Computed values

[r²SCAN] Cu2NiGaS4 in I-42m: mean atoms-in-molecules (AIM) basin volume for Cu = 13.1 Å^3, mean atoms-in-molecules (AIM) basin volume for Ni = 12.5 Å^3, mean atoms-in-molecules (AIM) basin volume for Ga = 12.4 Å^3, mean atoms-in-molecules (AIM) basin volume for S = 23.0 Å^3
[r²SCAN] Au2AlBi in R-3m: mean atoms-in-molecules (AIM) basin volume for Au = 26.0 Å^3, mean atoms-in-molecules (AIM) basin volume for Al = 7.7 Å^3, mean atoms-in-molecules (AIM) basin volume for Bi = 25.9 Å^3